* C2H6Zn (P21/c), at 1 GPa: r2SCAN+D4 volume 8.5 Å³ per atom
* germanium ditelluride (#140): GGA-PBEsol density 6.794 g/cm³, mean distance to the nearest neighbour 2.931 Å, lattice constant a 6.590 Å, lattice constant c 7.381 Å, mean distance from the Ge site to its 8 nearest neighbours 3.108 Å